First-principles data

PBEsol on HSE06 geometries gives a tin atom occupying a hafnium lattice site in monoclinic hafnium oxide (charge -1, spin 1/2, about C1 symmetry, nucleus: O with 3 Hf at 2.11 to 2.20 Å and 1 Sn at 2.37 Å, 2.37 Å from the atom with the most spin) (remark: this charge is never the stable one) an isotropic hyperfine interaction with the oxygen-17 nucleus of -41.4 MHz, an anisotropic part b of the ¹⁷O hyperfine interaction (A∥ = a_iso + 2b) of -6.69 MHz, a C_Q(¹⁷O) of -0.90 MHz and a Voronoi spin population of the atom of 0.059 electrons.
DD-PBE0 on HSE06 geometries predicts that a defect pair of a carbon atom occupying an oxygen lattice site and a magnesium atom occupying a silicon lattice site in low quartz (silica) (charge -1, spin 1/2, about C1 symmetry, nucleus: O with 2 Si at 1.60 to 1.65 Å, 2.83 Å from the atom with the most spin) has an isotropic hyperfine interaction with the oxygen-17 nucleus of -5.65 MHz, an anisotropic part b of the ¹⁷O hyperfine interaction (A∥ = a_iso + 2b) of -1.32 MHz, a C_Q(¹⁷O) of -6.05 MHz and a Voronoi spin population of the atom of 0.008 electrons.